Compound & Symmetry & Case & Method & Remark & Result \\
\hline
hydroxylated wurtzite ZnO(0001) (5.6 bridging OH/nm²) & - & surface Zn atom (bonded to 3 O, and to Cl of the adsorbate; 1.3 Å below the adsorbate-free surface's top heavy atom) beside reacted SiH2Cl2 (split into ClH2Si (on O) and Cl (on Zn)), adsorbed at an areal density of 0.92/nm² & HSE06 ΔSCF on r²SCAN+rVV10 geometries & its lab check passed, but had no case like this; the slab has an unscreened polarization field; the slab's own field lowers the top's lines by roughly 0.2 eV against the substrate's; its calibration, in a metal, may not carry over; other products may be lower & Zn 2p3/2 binding energy (referenced to the vacuum level of the adsorbate-free surface, calibrated to one measured line) 1024.42 eV \\
an O vacancy near the interface of SiO2 on the polar faces of 4H-SiC (model 3) & - & 2.7 Å into the amorphous SiO2 from interface 1, the Si face, (0001), of 4H-SiC against SiO2, at a site bonded to 2 Si & HISS & one site in one model; a metastable level in HSE06; the same calculation in HSE06 missed its lab check & E$_t$ − E$_v$ (+2/+1), 4H-SiC 1.49 eV; E$_t$ − E$_v$ (+1/0), 4H-SiC 0.46 eV \\
F-exchanged Ge(100)-(2×1):H (one H per dimer atom) with 1.6 H per nm² converted to F & - & removal of one surface atom as GeF2(g), 1.28 nm² surface cell & RPBE//r²SCAN+rVV10 & not checked against measurements; an upper bound & energy cost of removal at the easiest site found, with any ligands abstracted from the surface 2.76 eV \\
metal–insulator–metal stack of o-Hf$_{0.5}$Zr$_{0.5}$O$_2$ and two W(001) contacts, enriched in oxygen by 6.0 atoms per nm² & - & W atom (bonded to 2 O at 2.05 to 2.07 Å and 6 W at 2.69 to 3.23 Å; bonded to the added O; in the electrode's outer plane that the polarization points towards) at interstitial O (1.9 Å into the orthorhombic Hf0.5Zr0.5O2 from the electrode's outer plane that the polarization points towards) in a stack & PBEsol ΔSCF on r²SCAN geometries & atoms' shifts narrowly missed their lab check; one small model of the interface; the stack has a lower, rebuilt form; includes a wider rearrangement of the stack & W 4f7/2 BE (vs. E$_F$, calibrated to one measured line) 31.47 eV; W 4f XPS chemical shift from the mean line of the electrode interior in the defect-free stack 0.43 eV; initial-state W 4f CLS vs. the mean electrode-interior line without the defect 0.63 eV; contribution of final-state effects to the tungsten 4f XPS shift from the mean peak position inside the electrode of the defect-free system -0.20 eV \\
a regular Al-O bond near the interface of Al2O3 on As-terminated In0.5Ga0.5As(001) & - & 1.0 Å into the amorphous Al2O3 from interface 1, the upper As-terminated (001) face of In0.5Ga0.5As against Al2O3, total charge 0, reaction: Al-O + HCl → Al-Cl + H-O & HSE06 & one path at one site in one model; the bonds that change differ from those named; an end point may not be fully relaxed; more than one step, with one saddle converged; not checked against measurements & energy of the transition state relative to the final state 2.00 eV \\
rutile germanium oxide & P4$_2$/mnm, #136 & gallium–silicon defect pair (Ga$_{\mathrm{Ge}}$–Si$_{\mathrm{Ge}}$), charge -1, C2v symmetry, atom: the defect's Si, with 6 O as neighbours & r2SCAN & - & highest local vibrational mode (LVM) frequency with only this atom allowed to move 579 cm-1; Einstein wavenumber along the intermediate principal axis (all other atoms fixed) 508 cm-1; lowest principal Einstein frequency of the atom with the rest of the lattice held fixed 393 cm-1 \\
one Pd adatom at the A step of Ni(111), the step with a square microfacet & - & - & transition-state theory on r²SCAN+rVV10 with RPBE's prefactor & this method missed its lab check on barriers & hopping rate per path for step descent at 25 °C 0.90 s⁻¹; hopping rate per path for step descent at 100 °C 260 s⁻¹; hopping rate per path for step descent at 250 °C 170000 s⁻¹; hopping rate per path for step descent at 400 °C 6e+06 s⁻¹ \\
Pca2₁ HfO$_2$ with 6.25% Y on cation sites, compensated by vacancies on 1.56% of O sites & - & (001) film, -3% biaxial strain, Hf$_{30}$Y$_2$O$_{63}$ SQS cell, homogeneous polarization switching with polar and spacer layers interchanged & HSE06 on r²SCAN+rVV10 geometries & not checked against measurements & barrier height for polarization switching 64.1 meV per formula unit \\
reaction Sc(N(CH3)2)3* → Sc(CH3NCH2)(N(CH3)2)2* + H* on Al/Sc-terminated Al3Sc(111) precovered with 6.9 CH3 per nm² & - & surface cell area 2.03 nm² & harmonic transition-state theory on RPBE//rev-vdW-DF2 & may be too fast, as any rise to the separated fragments isn't counted & log10(reaction probability per collision from the gas) at 300 °C, site blocking by the layer ignored -19.8 \\
Si$_{0.5}$Ge$_{0.5}$(100)-2×1 with one H saturating the dangling bond of each dimer atom & - & etch step (*Ge)(*Si)Ge(OH)2 + H2O(g) + H2O(g) → (*Ge)Ge(OH)3 + *SiH + H2O(g) (H2O breaking the Ge-Si back bond, with a second H2O as the proton's relay; once the site has reacted with 1 H2O), the Ge atom with initial neighbours O 1.79 Å, O 1.80 Å, Si 2.40 Å, Ge 2.44 Å, cleaving its 2.40 Å bond, 1.22 nm² slab cell & HSE06-D3(BJ)//r²SCAN+rVV10 with a ωB97M-V cluster correction & not checked against measurements; one random arrangement of the alloy & total adsorption energy of the two co-adsorbed reactants (negative for exothermic adsorption) -0.94 eV; relative energy of the separated products (separated reactants = 0) -0.03 eV; energy change on forming the adsorbed products from the separated reactants -0.25 eV; E$_{des}$ of the gaseous product 0.22 eV \\
molybdenum & Im$\bar{3}$m, #229 & randomly placed Hf atoms on Mo sites, 12.0 defects per 100 lattice sites, static lattice, directionally averaged & PBEsol + Kubo-Greenwood & - & electrical resistivity in the T → 0 limit 11.3 μΩ·cm; ρ$_{res}$/c (c = defect concentration) 0.94 μΩ cm per % of sites \\
gas-phase ion-pair formation e⁻ + NiH(dmamp) → NiH⁻ + dmamp⁺ (rearranged) + e⁻ & - & dmamp: 1-dimethylamino-2-methyl-2-propoxo & B2GP-PLYP-D3(BJ)//ωB97X-D3(BJ) & not checked against measurements; a ground state's spin is unsure & thermodynamic threshold (T = 0 K) 8.37 eV \\
ordered In$_{0.25}$Al$_{0.75}$P & P$\bar{4}$3m, #215 & substitutional niobium impurity at the aluminum site (Nb$_{\mathrm{Al}}$), ordered alloy & r2SCAN & the spin is unsure & unpaired electron count at charge +2 0.0; unpaired electron count at charge +1 1; unpaired electron count at charge 0 2; unpaired electron count at charge -1 3; Nb local moment for q = +1 (PAW sphere) 0.73 μB; Nb local moment for q = 0 (PAW sphere) 1.30 μB \\
alpha-quartz silicon dioxide & - & nitrogen–sodium defect pair (N$_{\mathrm{O}}$–Na$_{\mathrm{i}}$), charge +1, spin 1/2, about C1 symmetry, nucleus: O with 2 Si at 1.60 to 1.61 Å, 2.69 Å from the atom with the most spin & HSE06 & - & ¹⁷O HFC principal value A$_{ii}$ (lowest in magnitude) 1.08 MHz; ¹⁷O HFC principal value A$_{ii}$ (second largest in magnitude) 1.28 MHz; largest-magnitude principal value of the ¹⁷O hyperfine tensor -10.3 MHz; core-polarization contribution to the ¹⁷O isotropic hyperfine coupling constant 2.84 MHz \\
Si(100)(2×1) with 0.5 ML OH and 0.5 ML H paired on each dimer, with OH confined to one side of the row & - & C atom (in a molecule with no bond to the surface; bonded to H, C and N; one of 2 alike) of intact adsorbed 1,3-dimethylimidazol-2-ylidene, adsorbed at an areal density of 0.85/nm² & r²SCAN ΔSCF on r²SCAN+rVV10 geometries & the surface is metastable, as it has a lower form; at best metastable, as a reacted form is lower & C 1s binding energy (referenced to the vacuum level of the adsorbate-free surface, calibrated to one measured line) 291.22 eV \\
3C-carborundum & F$\bar{4}$3m, #216 & substitutional copper impurity at the silicon site (Cu$_{\mathrm{Si}}$), 3C polytype, charge +1, spin 1, about C3v symmetry, nucleus: C with 4 Si at 1.88 to 1.89 Å, 4.76 Å from the atom with the most spin, mean of 6 alike & PBEsol on HSE06 geometries & - & ¹³C Fermi contact term a 4.86 MHz; dipolar ¹³C hyperfine coupling constant T (A∥ = a$_{iso}$ + 2T) 2.20 MHz; Voronoi spin population of the atom 0.040 electrons \\
monoclinic gallia & - & nitrogen–vacancy defect pair (N$_{\mathrm{O}}$–V$_{\mathrm{Ga}}$), Ga site: 4-fold O coordination, mean distance 1.84 Å, O site: 3-fold Ga coordination, mean distance 1.91 Å, net moment 1 μB (q = +3) and 0 μB (q = +2), metastable geometry for q = +2 & HISS & one charge is never the lowest (negative U); the same atoms are lower as another defect; it has rearranged away from the named sites; the host also self-traps holes; such barriers missed their lab check, and real ones can be far lower & classical hole capture barrier at charge +2 from the configuration coordinate diagram 0.05 eV; non-radiative hole-capture barrier by Marcus theory, starting from charge state +2 0.03 eV \\
clean, distorted cubic TaN(100) surface & - & W atom (bonded to 4 N, and to N of the surface) of intact adsorbed W(NtBu)2(NMe2)2, adsorbed at an areal density of 0.65/nm² & RPBE ΔSCF on r²SCAN+rVV10 geometries & its lab check passed, but had no case like this; the thin slab distorts; the surface is metastable, as it has a lower form; the slab is probably too thin, so it may be 0.4 eV off; its calibration, in a metal, may not carry over; at best metastable, as a reacted form is lower; a bond of the surface opens; less sure for a transition metal in a compound & W 4f7/2 core-level binding energy relative to E$_F$ (calibrated against one experimental peak) 32.70 eV \\
diffusion of the interstitial C along the Σ9 (221)[1-10] symmetric tilt grain boundary in CsCl-type RuAl & - & - & RPBE & not checked against measurements & E$_{seg}$ relative to the same defect in bulk RuAl (negative = bound) -0.87 eV \\
tungsten monocarbide & P$\bar{6}$m2, #187 & free-standing 0.71 nm thick (0001) film, 5 atomic layers, W-terminated on both sides, ordered N adlayer of 6.8 atoms/nm² on the top surface & PBEsol + non-self-consistent spin-orbit coupling on rescaled r²SCAN geometries & - & density of states at the Fermi energy per conductor atom 0.357 states/(eV atom) \\
HfO$_2$:Ca,Nb (3.12 and 6.25 cat%, respectively) in the monoclinic P21/c phase & - & fully relaxed, single Hf$_{29}$Nb$_2$CaO$_{64}$ SQS & r2SCAN & not checked against measurements & energy above the polar orthorhombic phase (Pca2_1) -57.4 meV per formula unit \\
m-hafnium dioxide & - & tantalum–nitrogen defect pair (Ta$_{\mathrm{Hf}}$–N$_{\mathrm{i}}$), charge -3, spin 1/2, about C1 symmetry, nucleus: N with 1 Ta at 2.10 Å, 3 Hf at 2.12 to 2.23 Å and 1 O at 2.38 Å, part of the defect, 2.1 Å from the atom with the most spin & HSE06 & - & isotropic ¹⁴N hfcc -2.86 MHz; nitrogen-14 anisotropic hyperfine parameter (A∥ − a)/2 1.54 MHz; Voronoi spin population of the atom 0.033 electrons; s-orbital spin population in the atom's PAW sphere -0.001 electrons; p contribution to the site's PAW-sphere spin magnetisation -0.002 electrons \\
metal-ferroelectric-metal stack of (111)-oriented Pca2_1 Hf$_{0.5}$Zr$_{0.5}$O$_2$ and Ir(111) electrodes at zero bias & - & 6 cation planes thick, ordered alloy, fcc Ir strained to fit the film, abrupt single-domain model, polarization counted from cubic fluorite, with 1/2 O added for each outermost cation at its top interface, polarized away from the top interface & r²SCAN+rVV10 & not checked against measurements & out-of-plane polarization P$_z$ of the film's central structure, evaluated at zero field with cubic fluorite as the reference 25.3 μC cm⁻²; displacement field D in the middle of the film 23.3 μC cm⁻²; mid-film ε$_⊥$ (vs. bulk clamped to the film's in-plane lattice) 0.2 %; bulk ⟨Δz⟩ (mean out-of-plane polar cation–anion offset) 0.17 Å \\
gas-phase dissociative ionization e⁻ + Nb(O)H(OiPr)2 → NbO(OiPr)2⁺ + H + 2 e⁻ & - & - & ωB97M-V//ωB97X-D3(BJ) & not checked against measurements & thermodynamic threshold (T = 0 K) 10.06 eV \\
short-circuited TiN(111)/wz-Al$_{0.67}$Sc$_{0.33}$N(0001)/TiN(111) heterostructure with each electrode terminated by its Ti plane & - & 8 cation planes thick, ordered alloy with zigzag chains of the rarer cation, rock-salt TiN strained to fit the film, abrupt single-domain model, polarized from bottom to top, with one N moved from the film's outermost layer into the electrode at the bottom interface, one per 55 Å², neutral cell, planes counted from the interface that the polarization points away from & r²SCAN+rVV10 & not checked against measurements; the electrode is strained by up to 5.6% & band shift due to the defect at cation plane 7, relative to E$_F$ -0.02 eV; band shift due to the defect at cation plane 8, relative to E$_F$ 0.01 eV \\
pristine (100) facet of Cu & - & ordered monolayer of the sulfonic acid C4H10O3S (R-SO3H → RSO3* + ½ H2, R = butyl), molecular coverage 4.51 nm⁻², 2 per periodic cell & rev-vdW-DF2 & not checked against measurements & reaction energy per molecule relative to the uncoated surface and gas-phase molecules (negative = favorable) -1.61 eV; SAM formation energy per area vs the unfunctionalized surface and gas-phase precursor (favorable when negative) -7.2 eV/nm²; bare-substrate work function 4.81 eV \\
a-InGaZnO (In:Ga:Zn = 4:1:1) & - & O atom (bonded to 2 In and 1 Ga; 3.80 Å from the defect) at an O vacancy holding two H (charge 0; as two H on metals; the missing O was bonded to 3 In; nearest metals In at 2.1 Å, In at 2.2 Å, In at 2.2 Å, In at 3.0 Å and In at 3.4 Å) & r2SCAN & such values missed their lab check; a learned potential made the glass & NQCC C_Q for ¹⁷O 4.39 MHz; η$_Q$ 0.69 \\
m-ZrO$_2$(001) surface hydroxylated with 7.5 bridge-bonded OH per nm² & - & reaction O-Hf(NMe2)3* + H2O → O-Hf(NMe2)2(OH)* + HNMe2 (co-reactant's ligand exchange; following O-H* + Hf(NMe2)4 → O-Hf(NMe2)3* + HNMe2; the grafted Hf is bonded to two O and one OH of the surface), 1.07 nm² surface cell & r²SCAN+rVV10 & this method missed its lab check on barriers; the path ends above the lowest product, and the step's own rise may be far lower & max(E$_j$ − E$_i$) over all states i and later states j of the reaction path, including the desorbed state 1.06 eV \\
gaseous IrCp(vtms)(CO)⁺ & - & doublet, cation of: carbonyl(cyclopentadienyl)(vinyltrimethylsilane)iridium & ωB97X-D3(BJ) & - & shortest centre–ligand Ir–C bond distance 1.900 Å; longest Ir–C distance from the central atom to a ligand 2.254 Å; C–Ir–Cp(centroid) angle 130 degrees; C-Ir-vtms angle 95 degrees; Cp-Ir-vtms angle 131 degrees \\
thermal ALD of Ru on Ru(10$\bar{1}$5) using (ethylbenzene)(1,3-cyclohexadiene)Ru(0) followed by H$_2$O & - & doses: 10 Pa for 2 s then 100 Pa for 10 s, with 5 s purges, PhEt: ethylbenzene, chd: 1,3-cyclohexadiene & a mean-field microkinetic model on rev-vdW-DF2 (worse than guessing on published processes) & this model missed its lab check; every site acts as a step edge in the model; the precursor already loosens a ligand as it lands; the model has no sink for the precursor's carbon, so any that stays limits growth; by-products leave only because the model's crowding weakens their binding; unlimited, CVD-like growth from an endless supply of gas, with solid C favoured & net Ru atom uptake per ALD cycle at 400 °C 130 atoms/nm² \\
gallium(III) nitride & - & hydrogen–nitrogen defect pair (H$_{\mathrm{i}}$–N$_{\mathrm{i}}$), M$_{tot}$ = 0 μ_B at q = +2, M$_{tot}$ = 1 μ_B at q = +1 & r2SCAN & a lower electronic state was found; the pair isn't bound at some charges; one charge would lose its carrier to a band; such values missed their lab check & full width at half maximum of the emission band at 0 K for electron capture at charge +2 0.47 eV \\
alpha-WB & I41/amd & - & PBEsol + Boltzmann transport & the same calculation in r2SCAN missed its lab check & a-axis electron mean free path at 295 K, ρλ/ρ$_{ph}$ 6.71 nm; electron mean free path λ along c at 295 K, from the ρλ product and the phonon-limited resistivity 7.45 nm; current-weighted average electronic mean free path in the a direction at 295 K 7.34 nm; current-weighted electron mean free path along the c axis at 295 K 7.86 nm \\